First-principles data

formula  space group  method  net magnetization [Bohr magnetons per atom]
iron oxide (FeO)  Fddd  r2SCAN+U  0.00